DFT results

- RbKS (Pnma): HSE06 enthalpy of formation -1.1 eV atom⁻¹
- Nb$_4$ZnSnC$_2$ (P$\bar{6}$m2), neutral Sn$_\text{Nb}$ (site 1 of 2), 32-atom supercell: PBEsol DOS within ~0.4 eV of E$_F$ 0.507 states/eV per atom
- Fe2Co3Ni2 (R3m): EAM (force field) bulk elastic modulus 158 GPa
- FeSi$_2$ (Cmce), Ir$_\text{Si}$ (site 2 of 2), substituted fraction x = 1/16: r²SCAN (remark: doubtful) net spin magnetic moment per cell 1 μ_B, highest spin moment of any atom 1.360 μ_B